Task: estimate the SevenNet-0 (machine-learned potential) result for TiCuAl2 in P4/mmm.
Answer: lowest optical phonon at the zone centre (negative if imaginary) 116.6 cm⁻¹

Task: estimate the PET-OMat-S (machine-learned potential) result for trigonal CdZnO2 (cadmium zinc oxide) in P3m1 (+2% biaxial strain in the (0001) plane).
Answer: lowest optical phonon at the zone centre (negative if imaginary) 77.86 cm⁻¹

Task: estimate the PET-OMat-S (machine-learned potential) result for monoclinic intermetallic Cs4PdNiBi4 in C2/m.
Answer: lowest optical phonon at the zone centre (negative if imaginary) 21.20 cm⁻¹

Task: estimate the LDA result for tetragonal MgZnO2 (magnesium zinc oxide) in P-4m2 (-1% biaxial strain in the (001) plane).
Answer: lowest optical phonon at the zone centre (negative if imaginary) 179.1 cm⁻¹, mean electronic relative permittivity 3.701, long-wavelength refractive index (mean over directions) 1.924 and birefringence (extraordinary less ordinary index) -0.031

Task: estimate the LDA result for wurtzite aluminum monophosphide.
Answer: lowest optical phonon at the zone centre (negative if imaginary) 99.83 cm⁻¹

Q: What does rigid-ion Morse (force field) give for cassiterite (tin(IV) oxide) (+0.75% biaxial strain in the (110) plane)?
A: The lowest optical phonon at the zone centre (negative if imaginary) is 170.3 cm⁻¹.

Task: estimate the PBE result for cubic perovskite potassium metaniobate.
Answer: lowest optical phonon at the zone centre (negative if imaginary) -231.8 cm⁻¹

Q: What does PBE give for a 2D sheet of Sb2 Se2 Te1 (-3% biaxial strain in its plane)?
A: The lowest optical phonon at the zone centre (negative if imaginary) is 52.69 cm⁻¹.

Q: What does PBEsol give for BaCaHf2O6 in P4/mmm?
A: The lowest optical phonon at the zone centre (negative if imaginary) is -140.9 cm⁻¹.

Q: What does optB88-vdW give for cubic GaSb2 (gallium antimonide) in Pa-3?
A: The lowest optical phonon at the zone centre (negative if imaginary) is 44.26 cm⁻¹.

Task: estimate the MACE-MPA-0 (machine-learned potential) result for tetragonal Ge1 Mg2 O4 Zn1 in P4mm.
Answer: lowest optical phonon at the zone centre (negative if imaginary) -220.3 cm⁻¹

Q: What does MACE-MPA-0+D3(BJ) (machine-learned potential) give for β-GaS in P63/mmc (-1% biaxial strain in the (0001) plane)?
A: The lowest optical phonon at the zone centre (negative if imaginary) is 24.66 cm⁻¹.

Q: What does r2SCAN give for tetragonal indium(II) sulfide in I4/mcm?
A: The lowest optical phonon at the zone centre (negative if imaginary) is -50.75 cm⁻¹.

Q: What does optB88-vdW give for gallium monoarsenide (+3% biaxial strain in the (001) plane, other dimensions held)?
A: The lowest optical phonon at the zone centre (negative if imaginary) is 233.2 cm⁻¹.

Q: What does MACE-MPA-0 (machine-learned potential) give for PbFeO2 in P4/mmm (remark: doubtful: it relaxed to a cell whose proportions differ from the given one's by over 8%)?
A: The lowest optical phonon at the zone centre (negative if imaginary) is -127.0 cm⁻¹.

Task: estimate the r2SCAN+rVV10 result for orthorhombic Al1 Ga1 P1 Sb1 in Pmm2.
Answer: lowest optical phonon at the zone centre (negative if imaginary) 57.96 cm⁻¹